With r²SCAN shifted to the HSE06 gap, we obtain for YAg2AsSe4 in P2/m a refractive index at 589 nm for light polarized almost perpendicular to the bc plane of 4.88, a principal index of refraction at λ = 589 nm with vibration direction 5° from c of 5.64 and a refractive index n along [010] at λ = 589 nm of 6.06. Calculations on Na2Cd3Si3O10 in C2/c with r²SCAN shifted to the HSE06 gap yield a principal index of refraction at λ = 589 nm with vibration direction 40° from c of 1.70, a refractive index n along [010] at λ = 589 nm of 1.71 and a refractive index at 589 nm in a direction 44° from the a axis of 1.73.